Calculated properties

r²SCAN+rVV10 predicts that the (010) surface of VNiGe (P21/m) (6.1 Å film) has a surface energy γ of 2.40 J/m2.